{"formula": "α-cristobalite SiO2(101) with 4.9 single silanols per nm²", "case": "band of the O-H stretch of hydrogen-bonded OH bonded to Hf and Si (one mode per cell) at the reacting site before the step O-HfCl3* + tBuOH → O-HfCl2(OtBu)* + HCl (earlier: HfCl4 binds at O-H and loses Cl as HCl), 1.6 nm² cell", "xc": "r2SCAN+rVV10", "remark": "such values missed their lab check in r2SCAN+rVV10; rough for a hydrogen-bonded group", "Morse-estimated fundamental ν_01 [cm-1]": 3326}